We ran PW6B95-D3(BJ)//ωB97X-D3(BJ) on the product complex of the gas-phase silylation Ta(N(CH3)2)5 + SiH4 → Ta(N(CH3)2)4(SiH3) + HN(CH3)2 (in the singlet electronic state) (remark: not checked against measurements) and found that its ΔH(298 K) relative to separated reactants is 11.6 kJ mol⁻¹.
When BH3* → BH2* + H* on Mo(110) precovered with 8.9 Cl/nm² (periodic surface cell of 1.12 square nanometres) is calculated with RPBE//rev-vdW-DF2 (remark: any barrier to entering the layer is left out), the apparent activation barrier, referenced to the gas-phase reactant is 0.00 eV.
When nitrogen substituting for oxygen in amorphous InGaZnO4 (oxygen site, original nearest neighbors: Zn 1.96 Å, In 2.03 Å, In 2.08 Å) is calculated with DD-PBE0 (remark: a learned potential made the glass; not checked against measurements, and a related check on crystals missed; one site in one model), the incorporation energy of ½N2 into the O vacancy (initial charge 0, final charge -1, Fermi energy at the CBM, negative if exothermic) is 0.79 eV and the incorporation energy of ½N2 into the O vacancy (initial charge +2, final charge -1, Fermi energy at the CBM, negative if exothermic) is -0.17 eV.
We ran rev-vdW-DF2 on the SiF2* → SiF* + F* step on the Si-terminated PtSi(011) slab (axes b < a < c) and found that its dTS(F-Si), breaking bond is 2.22 Å, its TS imaginary mode frequency with a frozen slab (absolute value) is 107 cm^-1, its q_ads(TS), net Bader charge is 0.12 e and its ZPE correction to Ea,fwd is -0.02 eV.
When wurtzite GaN with 12.5% Sc on the cation sublattice (stress-free, Ga42Sc6N48 SQS supercell, one configuration) is calculated with r2SCAN+rVV10, the cell volume per cation is 23.31 Å³, the c/a lattice parameter ratio is 1.613 and the ū (cell-averaged internal parameter) is 0.3792.
We ran HSE06 on r2SCAN+rVV10 geometries on monoclinic (P21/c) Hf0.5Zr0.5O2 with Al on 3.12% of the cation sites and Ta on 3.12% of the cation sites (stress-free, one quasi-random Hf15Zr15AlTaO64 cell) (remark: not checked against measurements) and found that its calculated bandgap (counting any defect levels) is 5.2 eV.
When wz-GaN:Zn,Sn with 8.33% Zn and 8.33% Sn as percentages of all cation sites (stress-free, Ga40Zn4Sn4N48 SQS supercell, one configuration) is calculated with r2SCAN+rVV10 (remark: not checked against measurements), the kt² is 2.2 %.
When CF3 adsorbed on bare α-Al2O3(0001) (coverage 0.73 per nm², intact) is calculated with RPBE-D3//r2SCAN+rVV10 (remark: not checked against measurements), the adsorption energy (negative if bound) is -0.22 eV.
When the etch step (*Ge)SiCl3 + HCl(g) → *GeH + SiCl4(g) (HCl breaking the last Si-Ge back bond; once the site has reacted with 2 Cl2; Ge in place of two of the site's Si neighbours) on Si(100)-(2×1):Cl with one Cl on each dimer atom (in-plane supercell area: 1.18 nm2) is calculated with rev-vdW-DF2//r2SCAN+rVV10 (remark: not checked against measurements; includes the strain of a crowded layer), the energy of adsorption before the reaction step (negative if bound) is -0.20 eV.
We ran r2SCAN+rVV10 on the reaction MoCl5 → MoCl4* + Cl* at a full inhibitor layer of aniline (bound by aniline + OH* → C6H6N* + H2O; 2.7 per nm²) on amorphous TiO2 surface with an OH density of 4.1 nm⁻² (1.46 nm² periodic slab model) (remark: not checked against measurements; one patch of a glass that a learned potential made) and found that its ETS − E(separated reactants) is -1.06 eV, its ΔE‡ shift of the TS level by the inhibitor (inhibited − uninhibited, best site on each) is 0.35 eV and its reaction energy to the adsorbed products, relative to the separated reactants is -1.99 eV.
We ran RPBE on a regular zinc–oxygen bond near the interface of amorphous SiO2 deposited on amorphous InGaZnO4 (model 2) (0.1 Å into the amorphous SiO2 from interface 1, total charge 0, reaction: Zn-O + H2 → Zn-H + H-O) (remark: one path at one site in one model; may include a change elsewhere in the stack; not checked against measurements) and found that its ΔEIS vs. neutral site + H2(g) is 0.55 eV, its energy of the transition state with respect to the neutral site plus free H2 is 1.93 eV and its EFS − E(site⁰) − E(H2, gas) is 0.55 eV.
We ran harmonic transition-state theory on rev-vdW-DF2 on the surface reaction cyclo[CH(CH2CH3)CH2CH2CH2CH2]* → cyclo[C(CH2CH3)CH2CH2CH2CH2]* + H* over the Si-terminated (111) plane of CoSi2 (remark: this method missed its lab check on barriers) and found that its decadic logarithm of the forward rate coefficient in s⁻¹ at 200 °C is 0.8, its decadic logarithm of the forward rate coefficient in s⁻¹ at 300 °C is 2.8, its decadic logarithm of the forward rate coefficient in s⁻¹ at 400 °C is 4.3, its common logarithm of the rate constant of the back reaction in s⁻¹ per site, at 300 °C and unit coverages is 3.8 and its log10 of the fraction of gas-phase collisions with the surface that lead to reaction at 300 °C is -9.5.
We ran DFT (r2SCAN) on a Ga atom (bonded to 4 O; 3.16 Å from the defect) at an O vacancy holding two H (charge 0; as two H on metals; the missing O was bonded to 2 In and 2 Ga; nearest metals Ga at 2.1 Å, In at 2.1 Å, Ga at 2.2 Å, In at 2.5 Å and Ga at 3.3 Å) in amorphous In-Ga oxide (In:Ga = 3:1) (remark: not checked against measurements; a learned potential made the glass; with the core hole its sign may differ) and found that its Ga 1s XPS binding energy shift (initial-state approximation) referenced to the mean of all Ga sites in the defect-free film is 0.00 eV and its initial-state chemical shift of the Ga 1s XPS binding energy from the same atom's defect-free value is 0.00 eV.
When the gas-phase reaction SiH3(NHtBu) → SiH2 + tBuNH2 is calculated with PBE0-D3(BJ) (remark: not checked against measurements; the saddle lies below the separated products), the ΔH^‡(298 K), single step is 270.3 kJ mol⁻¹ and the ΔS‡ (298 K, 1 bar), one step is -3 J/(mol K).
When gaseous i-C4H10 (name: isobutane) is calculated with ωB97M-V without VV10//ωB97X-D3(BJ), the permanent dipole moment (PDM) is 0.14 D and the average static electronic dipole polarizability is 8.01 Å³.
We ran RPBE ΔSCF on r2SCAN+rVV10 geometries on a C atom (bonded to 3 H and C; C-C 1.52 Å) of intact adsorbed acetylacetone (enol) on clean C54-TiSi2(001) slab (surface coverage 0.64 nm⁻²) (remark: its lab check passed, but had no case like this; the thin slab distorts; the surface is metastable, as it has a lower form) and found that its C 1s core-level binding energy relative to EF (calibrated against one experimental peak) is 285.20 eV.